| crystal | space group | system | theory | surface energy σ [J m⁻²] |
|---|---|---|---|---|
| La5ThAlGe5 | P21/m | (230) surface | PBEsol | 0.97 |
| Fe₂MnSn(111) surface | P4/mmm | - | r2SCAN | 1.24 |